Simulation summary

TaNb2 [I4/mmm] by MACE-MPA-0 (machine-learned potential) -> frequency of the lowest Γ-point optical mode (negative values denote imaginary frequencies) 138.8 1/cm
V2MoRu3 [P4/mmm] by GGA-PBEsol -> frequency of the lowest Γ-point optical mode (negative values denote imaginary frequencies) 93.28 1/cm
tetragonal Ga5As4Sb [#82] by PET-OMat-S+D3(BJ) (machine-learned potential) -> frequency of the lowest Γ-point optical mode (negative values denote imaginary frequencies) 77.52 1/cm
monoclinic Ag2SiSe3 [#14] by PET-OMat-S (machine-learned potential) -> frequency of the lowest Γ-point optical mode (negative values denote imaginary frequencies) 20.48 1/cm